According to r2SCAN meta-GGA, As2 C3 Ti5 (#166) has a bulk elastic modulus of 194 GPa.
According to r2SCAN meta-GGA, Fe2 Pt3 Rh1 (#65) has a bulk elastic modulus of 228 GPa.
According to r2SCAN meta-GGA, Ag2 Te1 Y5 (#140) has a bulk elastic modulus of 59 GPa.
According to r2SCAN meta-GGA, In1 Pt6 Y1 (#123) has a bulk elastic modulus of 201 GPa.